Simulation summary

Formula	Space group	Case	Method	Result
orthorhombic ordered Mo0.75W0.25Te2	Imm2, no. 44	-1% equibiaxial strain in (010)	rev-vdW-DF2	calculated E_g (direct) 0.880 eV
orthorhombic Ti2LuNaO6	Amm2, no. 38	-	r2SCAN	volume per atom 11.5 Å^3/atom
orthorhombic V2Fe2BaO9	Cmc21, no. 36	-	r2SCAN	largest on-site spin moment 3.950 Bohr magnetons
infinite-layer FeCaO2	P4/mmm, no. 123	-	revPBE	total magnetic moment per atom 0.77 μB/atom
BAl7N8	Cm	-	PBEsol	density 3.273 g/cm^3; ⟨d_NN⟩ 1.803 Å; lattice parameter along the a axis 20.22 Å; lattice parameter b 3.057 Å; c 5.295 Å; conventional-cell β 104.9 °
In2CS	P3m1	+1% biaxial strain in the (0001) plane	PBEsol	ΔE vs. the undeformed cell 2.128 meV atom⁻¹; mean biaxial stress (tension positive) 1.727 GPa
rhombohedral RhLiF6	R-3, no. 148	-	r2SCAN	density of electronic states g(E) within roughly 0.2 eV on either side of the Fermi level 0.768 states/eV per atom; spin polarization P close to the Fermi level -100 %; largest on-site spin moment 1.241 Bohr magnetons
HfZrSi2N4O2	P1	-	GW (G₀W₀@PBEsol)	calculated energy band gap 4.46 eV
Li2TiMoO6	P4/mmm	at 5 GPa	r2SCAN	calculated energy band gap 0.00 eV
trigonal selenium	P3221, no. 154	P = 4 GPa	r2SCAN+D3(BJ)	ΔV/V_0 -14.92 %
orthorhombic Li5PS4Cl2	Amm2, no. 38	+0.5% equibiaxial strain in (001)	PET-OMAD-S (machine-learned potential)	volume per atom 18.2 Å^3/atom
InGa2AlSb4	Pmm2	-	PBEsol	transverse wave speed c_T in a polycrystalline solid 2.268 km s⁻¹; Debye temperature from elastic constants 241.3 K